First-principles data

the reaction SiN(C(CH3)(NCH3))(CH3)* → Me-amd* + Si* on Ru(10-11), Me-amd: N,N'-dimethylacetamidinate
functional: RPBE//rev-vdW-DF2
remark: not checked against measurements
ΔE_rxn (species adsorbed separately): -0.37 eV